Computed values

At the RPBE//rev-vdW-DF2 level, CH2C on Ni/Si-terminated NiSi(111) with 13.0 preadsorbed Si atoms per nm² (periodic surface cell of 1.16 square nanometres) (remark: the same calculation in rev-vdW-DF2 missed its lab check on clean surfaces) shows a formation energy (against CH4(g) and H2(g)) of 2.88 eV and a change in adsorption energy from the clean surface (positive if weaker) of 0.29 eV. According to r2SCAN + transition-state theory with r2SCAN vibrations, atomic Ni adsorbed on the Al/Ni-terminated (110) facet of NiAl (structure type CsCl) (bulk-terminated surface) (remark: this method missed its lab check on pure metals' adatoms; uses lower magnetic states in which it wasn't relaxed) has a log10 of the defect's own diffusion coefficient in cm²/s at 300 °C (across [001]) of -5.7, a log10 of the surface mass-transport diffusivity δD in cm³/s at 100 °C (across [001], stoichiometric crystal) of -35.9, a log10 of the surface mass-transport diffusivity δD in cm³/s at 300 °C (across [001], stoichiometric crystal) of -26.9 and a log10 of the surface mass-transport diffusivity δD in cm³/s at 400 °C (across [001], stoichiometric crystal) of -24.4. According to PBE0-D3(BJ)/SMD//B3LYP-D4 with no outer waters and a literature proton hydration energy, [CeF(H2O)7]3+ = [CeF(OH)(H2O)6]2+ + H+ (aqueous) (remark: the same calculation in ωB97M-V/SMD missed its lab check; the method's mean absolute error on like measurements is 4.1 log units) has a pKa at 25 °C of -5.1. According to DFT (r2SCAN), the hydrogen–oxygen complex (H_{i}–O_{N}) in GaN (charge state 0, Cs symmetry) has a mean distance from H to 2 Ga neighbours (for the defect's H) of 1.703 Å, a mean distance from O to 2 Ga neighbours (for the defect's O) of 1.928 Å and a net spin moment of 0 μB. At the one-shot HSE06 on r2SCAN+rVV10 orbitals and geometries level, an isolated slab with 5 metal-atom layers built from bulk ferroelectric Pca21 HfO2 in the (111) orientation (polarization along c, per 45 Å² cell: 4 H2O on each side, 1 H⁺ removed from the positive side and added to the negative side) (remark: not checked against measurements; some molecules are loosely bound and turn easily; sensitive to the arrangement of H; the k-mesh can miss a band edge) shows an ionisation energy (polarization's positive face) of 6.94 eV and an ionisation energy (polarization's negative face) of 5.94 eV. At the ωB97M-V/C-PCM//B3LYP-D4 level, aqueous Si-O scission with the HF/H3O⁺ pair as the etchant (SiF3-OSi(OH)F2 cluster for SiO2) (3 extra explicit H2O, [preassociated etchant] = 1 M, associative alternative to the lowest-energy path found) (remark: this method missed its lab check) shows a Gibbs energy barrier at 25 °C (largest rise from the reactants or any minimum reached first) of 57.7 kJ/mol. According to harmonic transition-state theory on r2SCAN+rVV10//rev-vdW-DF2, the reaction Rh(Cp)* → Rh* + (Cp)* on Rh(111) precovered with 7.9 CO per nm² (periodic surface cell of 1.01 square nanometres) (remark: the same calculation in rev-vdW-DF2 missed its lab check on clean surfaces' barriers; a lower path may have been missed; DFT didn't follow the whole path; the slab's lower magnetic state isn't used) has a log10 of the forward rate constant in s⁻¹ (200 °C) of -2.7, a log10 of the forward rate constant in s⁻¹ (300 °C) of -0.3, a log10 of the forward rate constant in s⁻¹ (400 °C) of 1.4 and a log10 of the backward rate constant in s⁻¹ (300 °C, per site at unit coverages) of 3.6. According to rev-vdW-DF2//PBE0-D3(BJ), the gas-phase reaction Sc(MeCp)3 → Sc(cyclo[C(CH2)CHCHCHCH])(MeCp) + cyclo[C(CH3)CHCH2CHCH] (remark: the same calculation in ωB97M-V missed its lab check on main-group barriers; the saddle lies below the separated products; a bond opens before this saddle, over an unknown barrier) has an activation enthalpy at 298 K (one step) of 138.0 kJ/mol. At the CCSD(T)//ωB97X-D3(BJ) level, the gas-phase dissociative electron attachment e⁻ + Hf(NH2)3 → Hf(NH2)2⁻ + NH2 (remark: not checked against measurements) shows a thermochemical threshold energy at 0 K of 4.07 eV. At the DFT-PBEsol level, polar orthorhombic (Pca21) ZrO2 with La on 12.5% of the cation sites and compensating vacancies on 3.12% of the O sites (Zr28La4O62 SQS (one configuration), (001) film, in-plane strain +2% biaxial, single domain, long axis labelled 1, polarization axis labelled 3 with its sense taken from the fluorite parent) (remark: not checked against measurements; the polar phase is strongly distorted) shows a piezoelectric constant e33 of -0.68 C/m², a piezoelectric constant e31 of -1.66 C/m², a piezoelectric constant e32 of -1.88 C/m², a piezoelectric constant e15 of -0.04 C/m² and a piezoelectric constant e24 of 0.91 C/m². At the ωB97M-V//ωB97X-D3(BJ) level, gaseous WO(NH2)⁺ (triplet, cation of: amidooxotungsten) (remark: the singlet is spin-contaminated, so the true gap may differ much; a ground state's spin is unsure) shows an electronic energy of the singlet relative to the triplet of 0.14 eV. At the r2SCAN+rVV10 level, MoF6 adsorbed on bare RuO2(110) (coverage 0.85 per nm², intact) (remark: the slab's magnetism is unchecked; the slab's magnetism is probably much exaggerated; at best metastable, as a reacted form is lower in r2SCAN+rVV10) shows a deformation energy of the surface of 0.12 eV, a deformation energy of the adsorbate of 1.02 eV, an interaction energy of the deformed adsorbate and surface of -3.29 eV and a nonlocal dispersion term of the adsorption energy of -0.44 eV.